When gaseous InMe(OMe)2 (name: dimethoxo(methyl)indium) is calculated with binary-encounter-Bethe (BEB) theory on G0W0 levels//ωB97X-D3(BJ) (remark: not checked against measurements), the electron-impact TICS at 70 eV is 17.4 Å², the electron-impact TICS at 100 eV is 17.3 Å², the electron-impact TICS at 200 eV is 14.3 Å², the electron-impact TICS at 500 eV is 8.73 Å² and the electron-impact TICS at 1000 eV is 5.39 Å².
We ran binary-encounter-Bethe (BEB) theory on G0W0 levels//ωB97X-D3(BJ) on gaseous SnHEt (name: ethylhydridotin) (remark: not checked against measurements) and found that its electron-impact TICS at 70 eV is 11.5 Å², its electron-impact TICS at 100 eV is 10.6 Å², its electron-impact TICS at 200 eV is 7.92 Å², its electron-impact TICS at 500 eV is 4.42 Å² and its electron-impact TICS at 1000 eV is 2.63 Å².
We ran binary-encounter-Bethe (BEB) theory on G0W0 levels//ωB97X-D3(BJ) on gaseous ReO2(OH) (name: hydroxodioxorhenium) (remark: not checked against measurements) and found that its electron-impact TICS at 70 eV is 9.66 Å², its electron-impact TICS at 100 eV is 9.79 Å², its electron-impact TICS at 200 eV is 8.32 Å², its electron-impact TICS at 500 eV is 5.18 Å² and its electron-impact TICS at 1000 eV is 3.21 Å².
We ran binary-encounter-Bethe (BEB) theory on G0W0 levels//ωB97X-D3(BJ) on gaseous RhH(PF3)3 (name: hydridotris(trifluorophosphine)rhodium) (remark: not checked against measurements) and found that its electron-impact TICS at 70 eV is 23.1 Å², its electron-impact TICS at 100 eV is 24.1 Å², its electron-impact TICS at 200 eV is 21.4 Å², its electron-impact TICS at 500 eV is 13.8 Å² and its electron-impact TICS at 1000 eV is 8.71 Å².